MACE-MPA-0 (machine-learned potential) predicts that MgZn5CdSe7 [Cm, No. 8] has a Hill-averaged shear modulus GH of 22.00 GPa, a Young's modulus (Voigt–Reuss–Hill average) of 57.80 GPa, a Poisson's ratio (Hill) of 0.314, a longitudinal sound velocity vl (polycrystalline) of 4.104 km s⁻¹, a polycrystalline shear wave velocity of 2.137 km s⁻¹ and a ΘD (elastic) of 243.4 K.
MACE-MPA-0 (machine-learned potential) gives HfPtAg2 [I4/mmm, No. 139] a Hill-averaged shear modulus GH of 51.86 GPa, a Young's modulus (Voigt–Reuss–Hill average) of 139.8 GPa, a C11 of 217.1 GPa, a C12 of 167.7 GPa, a C13 of 108.3 GPa and a C33 of 197.0 GPa.
PET-OMat-S (machine-learned potential) predicts that InAlB2Sb4 [Pmm2, No. 25] has a Hill-averaged shear modulus GH of 30.38 GPa, a Young's modulus (Voigt–Reuss–Hill average) of 78.17 GPa, a Poisson's ratio (Hill) of 0.287, an empirically estimated Vickers hardness of 4.587 GPa, a longitudinal sound velocity vl (polycrystalline) of 4.360 km s⁻¹ and a polycrystalline shear wave velocity of 2.385 km s⁻¹.
MACE-MPA-0 (machine-learned potential) gives LaScNi2Al2 [P-3m1, No. 164] a Hill-averaged shear modulus GH of 31.66 GPa, a Young's modulus (Voigt–Reuss–Hill average) of 82.02 GPa, a C11 of 140.2 GPa, a C12 of 64.22 GPa, a C13 of 31.11 GPa and a C33 of 92.46 GPa.
DFT-PBEsol predicts that SrPbF6 [R-3, No. 148] has a Hill-averaged shear modulus GH of 7.83 GPa, a Young's modulus (Voigt–Reuss–Hill average) of 15.26 GPa, a C11 of 14.95 GPa, a C12 of -7.17 GPa and a C13 of 4.36 GPa.
DFT-PBEsol gives YScGe2O7 [C2] a Hill-averaged shear modulus GH of 39.32 GPa, a Young's modulus (Voigt–Reuss–Hill average) of 107.2 GPa, a Poisson's ratio (Hill) of 0.364, a longitudinal sound velocity vl (polycrystalline) of 6.363 km s⁻¹ and a polycrystalline shear wave velocity of 2.946 km s⁻¹.
PET-OMAD-S (machine-learned potential) gives MoP [P63/mmc, No. 194] a Hill-averaged shear modulus GH of 125.4 GPa, a Young's modulus (Voigt–Reuss–Hill average) of 314.8 GPa, an E − E(WC-type) of 88.41 meV/atom, a Poisson's ratio (Hill) of 0.255, a longitudinal sound velocity vl (polycrystalline) of 7.138 km s⁻¹ and a polycrystalline shear wave velocity of 4.093 km s⁻¹.
MACE-MPA-0 (machine-learned potential) predicts that BaAuSn [P63/mmc, No. 194] has a Hill-averaged shear modulus GH of 16.47 GPa, a Young's modulus (Voigt–Reuss–Hill average) of 42.39 GPa, a C11 of 66.71 GPa, a C12 of 34.59 GPa, a C13 of 21.80 GPa and a C33 of 33.78 GPa.